Task: estimate the AM05 result for rock-salt ZrN (Fm-3m) (+6.75% shear strain between [001] and [110]) (remark: without LO-TO splitting).
Answer: highest Γ-point phonon frequency 499 cm⁻¹